DFT results

We ran HSE06 hybrid DFT on a near-interface V_Si-H defect at SiO₂ on the polar faces of 4H-SiC (0.7 Å from the SiO₂/4H-SiC(0001) Si-face interface (interface 1), on the 4H-SiC side) (remark: one site in one model; shallow levels aren't counted; the passivant doesn't stay bonded at the defect; the defect moves or rebonds away from this site; includes a wider rearrangement of the stack; its depth differs with its charge; a broken-symmetry spin state) and found that its thermodynamically stable charge state with EF at the 4H-SiC valence band maximum is 3 e and its equilibrium charge state at EF = EC in 4H-SiC is -3 e.